First-principles data

With HSE06 hybrid DFT, we obtain for AuInSn (space group #216) a calculated band gap E_g of 0.00 eV.

Calculations on the (11-20) surface of SrCuGe (space group P63/mmc) (6.2 Å film) with DFT-LDA yield a D(E) averaged from about 0.2 eV below to about 0.2 eV above E_F of 0.680 states/eV per atom.

With HSE06 hybrid DFT, we obtain for Al₂As₄In₃Sb (space group #44) a volume of 27.3 Å3/atom.

With r2SCAN meta-GGA, we obtain for a Br atom occupying an O lattice site (6-fold site) in T′-phase CuLa₂O₄ (1 in 20) a D(E) averaged from about 0.4 eV below to about 0.4 eV above E_F of 0.098 states/eV per atom.